r2SCAN run on SrCaZnP2 (Cmc2_1) (remark: signs depend on the cell's orientation) finished: electrons' part of the Pockels coefficient (r33) = -0.34 pm/V, electrons' part of the Pockels coefficient (r23) = -0.23 pm/V, electrons' part of the Pockels coefficient (r13) = 0.16 pm/V, electrons' part of the Pockels coefficient (r42) = -0.22 pm/V, electrons' part of the Pockels coefficient (r51) = 0.16 pm/V
r2SCAN run on CaSi7N10 (Pc) (remark: signs depend on the cell's orientation) finished: electrons' part of the Pockels coefficient (r33) = 0.04 pm/V, electrons' part of the Pockels coefficient (r13) = 0.29 pm/V, electrons' part of the Pockels coefficient (r53) = 0.07 pm/V, electrons' part of the Pockels coefficient (r23) = -0.07 pm/V, electrons' part of the Pockels coefficient (r11) = 0.26 pm/V, electrons' part of the Pockels coefficient (r51) = 0.29 pm/V
r2SCAN run on CuGa3P2Se2 (P-4m2) (remark: signs depend on the cell's orientation) finished: electrons' part of the Pockels coefficient (r51) = -2.61 pm/V, electrons' part of the Pockels coefficient (r13) = -2.73 pm/V
r2SCAN run on Zr3O3N2 (Cm) (remark: signs depend on the cell's orientation) finished: electrons' part of the Pockels coefficient (r62) = 1.07 pm/V, electrons' part of the Pockels coefficient (r53) = -0.94 pm/V, electrons' part of the Pockels coefficient (r21) = 0.86 pm/V, electrons' part of the Pockels coefficient (r31) = -0.85 pm/V, electrons' part of the Pockels coefficient (r11) = 0.25 pm/V, electrons' part of the Pockels coefficient (r23) = 0.08 pm/V
r2SCAN run on Sc11Nb3O24 (P1) (remark: signs depend on the cell's orientation) finished: electrons' part of the Pockels coefficient (r22) = 0.13 pm/V, electrons' part of the Pockels coefficient (r23) = -0.09 pm/V, electrons' part of the Pockels coefficient (r32) = 0.05 pm/V, electrons' part of the Pockels coefficient (r12) = 0.01 pm/V, electrons' part of the Pockels coefficient (r33) = 0.10 pm/V, electrons' part of the Pockels coefficient (r43) = 0.06 pm/V
r2SCAN run on NaNO2 (Imm2) (remark: signs depend on the cell's orientation) finished: electrons' part of the Pockels coefficient (r23) = -2.21 pm/V, electrons' part of the Pockels coefficient (r42) = -2.85 pm/V, electrons' part of the Pockels coefficient (r33) = -2.28 pm/V, electrons' part of the Pockels coefficient (r51) = -0.64 pm/V, electrons' part of the Pockels coefficient (r13) = -0.73 pm/V
r²SCAN and r²SCAN+rVV10 run on Ag4ZrSe4 (I-42m) (remark: signs depend on the cell's orientation) finished: electrons' part of the Pockels coefficient (r41) = -2.31 pm/V, electrons' part of the Pockels coefficient (r63) = -2.24 pm/V
r²SCAN and r²SCAN+rVV10 run on ZnTe (remark: signs depend on the cell's orientation) finished: electrons' part of the Pockels coefficient (r41) = -3.47 pm/V
r2SCAN run on ZnBeGe2N4 (I-4) (remark: signs depend on the cell's orientation) finished: electrons' part of the Pockels coefficient (r41) = 0.66 pm/V, electrons' part of the Pockels coefficient (r63) = 0.68 pm/V, electrons' part of the Pockels coefficient (r13) = -0.04 pm/V, electrons' part of the Pockels coefficient (r51) = -0.04 pm/V
r2SCAN run on CsAsF4 (P2_1) (remark: signs depend on the cell's orientation) finished: electrons' part of the Pockels coefficient (r22) = 0.30 pm/V, electrons' part of the Pockels coefficient (r43) = 0.31 pm/V, electrons' part of the Pockels coefficient (r12) = -0.04 pm/V, electrons' part of the Pockels coefficient (r32) = 0.31 pm/V, electrons' part of the Pockels coefficient (r41) = 0.00 pm/V, electrons' part of the Pockels coefficient (r63) = -0.02 pm/V
r2SCAN run on AgGa5S8 (P-42m) (remark: signs depend on the cell's orientation) finished: electrons' part of the Pockels coefficient (r41) = 1.65 pm/V, electrons' part of the Pockels coefficient (r63) = 1.65 pm/V
r2SCAN run on InAl2N3 (Cc) (remark: signs depend on the cell's orientation) finished: electrons' part of the Pockels coefficient (r33) = -0.24 pm/V, electrons' part of the Pockels coefficient (r11) = -0.16 pm/V, electrons' part of the Pockels coefficient (r62) = 0.20 pm/V, electrons' part of the Pockels coefficient (r21) = 0.19 pm/V, electrons' part of the Pockels coefficient (r23) = -0.21 pm/V, electrons' part of the Pockels coefficient (r13) = -0.22 pm/V